Calculated properties

formula & symmetry & case & method & remark & result \\
\hline
HfSiO4 & I41/amd, no. 141 & Y–vacancy defect pair (Y_Hf–V_O), charge 0, spin 1/2, about Cs symmetry, nucleus: O with 1 Si at 1.63 Å and 2 Hf at 2.11 to 2.31 Å, 3.29 Å from the atom with the most spin, mean of 2 alike & r2SCAN on HSE06 geometries & this charge is never the stable one; the sign means little, as η is near 1 & ¹⁷O quadrupole coupling constant -2.81 MHz \\
added fluorine atom in amorphous TaC & - & single cell, highest saddle of the easiest percolating path, neighbours Ta 1.97, Ta 2.12, C 2.15 Å, no ZPE & RPBE on rescaled r2SCAN geometries & not checked against measurements; an unconverged hop may be higher; for H in metallic glasses such barriers are mostly above the measured ones; a learned potential made the glass & Ea for permeation from F2(g) per atom 0.22 eV \\
elementary step BH3* + F* → BH2* + HF* on Pt(111) & - & - & rev-vdW-DF2 & this method missed its lab check; only an estimate, as no saddle converged; the top lies below the separated reactants or products & energy barrier measured from the isolated adsorbed reactants -0.13 eV \\
ordered Hf0.5Zr0.5O2 & P-1, no. 2 & substitutional Re on the Zr site (Re_Zr), ordered alloy, chemical potentials referenced to the elemental phases & HSE & an unsure finite-size correction; a hybrid suits this metal reservoir poorly; not checked against measurements & defect formation energy at the valence band maximum (q = -5) 32.13 eV \\
short-circuited TiC(001)/PbZr0.5Ti0.5O3(001)/TiC(001) heterostructure with PbZr0.5Ti0.5O3 in the tetragonal P4mm phase & - & 17 cation planes thick, ending in PbO, ordered alloy, rock-salt TiC strained to fit the film, abrupt single-domain model & PBEsol with a finer k-mesh on r2SCAN+rVV10 geometries & the same calculation in r2SCAN+rVV10 missed its lab check; the electrode is strained by up to 7.7%; a band edge is near the Fermi level in r2SCAN+rVV10, so carriers may spill into the film; includes any change in the interface's bonding & ΔΦB for electrons (P away from electrode − P toward electrode) 1.32 eV \\
monoclinic Hf0.5Zr0.5O2, space group P21/c, with Ca on 6.25% and Ta on 12.5% of cation sites & - & unstressed, disorder represented by a single Hf13Zr13Ta4Ca2O64 quasirandom cell & HSE & not checked against measurements & calculated band gap Eg (counting any defect levels) 5.16 eV \\
c-BN & - & O–S defect pair (O_N–S_N), lowest-energy structure taken separately for each charge & HSE & the pair may not be bound; not checked against measurements & lowest principal value of the elastic dipole tensor for q = +2, EF = E_VBM (positive = expansive) 23.8 eV; intermediate principal value of the elastic dipole tensor (positive = expansive) for charge state +2, Fermi level at the VBM 26.0 eV; P1 in the +2 charge state for EF = Ev (elastic dipole principal values ordered P1 ≥ P2 ≥ P3, positive for dilatation of the crystal) 26.5 eV \\
non-crystalline InGaZnO4 formed by cooling at 270 kelvin per picosecond & - & O atom (bonded to 2 In and 1 Ga; 3.19 Å from the defect) at an O vacancy with one H 2.3 Å away (charge -1; as H on metal; the missing O was bonded to 2 In and 2 Zn; the metals nearest to the vacant site are Zn at 1.6 Å, In at 1.8 Å, Zn at 1.9 Å, In at 2.3 Å and Ga at 3.4 Å) & LAK on r2SCAN geometries & such values missed their lab check; a learned potential made the glass; it may ionize in a larger cell; metals trap two of the electrons, and in HSE06 such forms are almost never as stable as charge +1 & ¹⁷O QCC (C_Q) 4.14 MHz \\
gaseous Nb(tBu)F4 & - & name: (tert-butyl)tetrafluoroniobium & ωB97M-V without VV10//ωB97X-D3(BJ) & - & net dipole moment 2.94 D \\
P in place of Ni at the Σ3 (111)[1-10] symmetric tilt boundary of CaF2-structure NiSi2 & - & 1 solute atom per 0.88 nm² & GGA-PBEsol & not checked against measurements; the solute relaxes over 1 Å off that site & minimum segregation energy over all sites, relative to a substitutional site in bulk NiSi2 (negative if bound) -1.78 eV \\
N2H4 adsorbed on the Mo(321) surface precovered with 3.0 × 10^14 (CH3)3CN/cm² & - & simulation cell of 1.67 nm² in the surface plane & rev-vdW-DF2 & this method missed its lab check on clean surfaces; the layer has a lower arrangement that the search missed; the search may have missed a lower arrangement of the layer; the clean surface's cell may differ in width & E_ads − E_ads(clean surface), positive if weaker 0.26 eV \\
4H-SiC & - & As–Cl defect pair (As_Si–Cl_C), C(h) and Si(h) sites, total moment 0 μB at q = +2 and 1 μB at q = +1, metastable geometry at q = +2 & HISS & depends on the cell's size; from an extrapolated curve; such barriers missed their lab check, and real ones can be far lower & ΔEb for hole capture, q = +1 (classical, from potential energy curves along the configuration coordinate) 1.60 eV \\
titanium nitride TiN & Fm-3m, no. 225 & substitutional In on the N site (In_N) & r²SCAN & - & Bader charge on In -0.62 e; magnetic moment on the In atom 0 μB; defect relaxation volume 19.0 Å³; nearest In–Ti separation 2.39 Å; nearest In–N separation 3.02 Å \\
amorphous In2O3 & - & defect-free & HSE06 on r2SCAN geometries & such values missed their lab check; a learned potential made the glass & average absolute oxygen-17 quadrupole coupling constant C_Q (mean of 7 quenched samples) 3.26 MHz; mean absolute ¹⁷O quadrupolar coupling constant C_Q (minimum of 7 quenched samples) 3.09 MHz; ¹⁷O NMR quadrupolar coupling C_Q (mean absolute value, maximum over 7 melt-quench models) 3.51 MHz; 1σ spread in mean magnitude of C_Q for ¹⁷O between 7 independently quenched samples 0.15 MHz \\
BAs (space group F-43m) doped with Ge to 1.1×10²¹ cm⁻³ (3.12% substitution of B) & - & periodically repeated neutral impurity with -43m point symmetry, at the pure host's r2SCAN lattice constants & r²SCAN & not checked against measurements & mean Ge nearest-neighbour bond length 2.315 Å; displacement of the Ge atom from its ideal lattice site 0.00 Å; mean radius R1 of the replaced atom's first coordination shell in the dopant-free host 2.072 Å \\
amorphous In-Ga oxide (In:Ga = 3:1) & - & O atom (bonded to 4 In; 3.94 Å from the defect) at an O vacancy holding two H (charge +2; as one H on metal and a hydroxyl; the missing O was bonded to 3 In and 1 Ga; nearest metals Ga at 2.0 Å, In at 2.1 Å, In at 2.2 Å, In at 2.4 Å and In at 3.6 Å) & LAK on r2SCAN geometries & such values missed their lab check; a learned potential made the glass & ¹⁷O QCC (C_Q) 2.79 MHz \\